Computed values

crystal & case & theory & Ti-O Wiberg bond order (bond to the leaving group) & central Ti atomic charge (IAO) [e] & IAO partial charge of the leaving oxygen atom [e] & new-bond Ti–F Wiberg index \\
\hline
the intermediate in the aqueous cleavage of the Ti-O bond of Ti(OH)3-OTi(OH)3 (a cluster model of TiO2) by F⁻ & 2 further explicit waters, etchant at 1 mol/L, a path on which the metal first binds the new group; at this point: with the bond whole and a new group other than water on the metal & ωB97M-V/SMD//B3LYP-D4 & 1.11 & 1.52 & -0.79 & 0.70 \\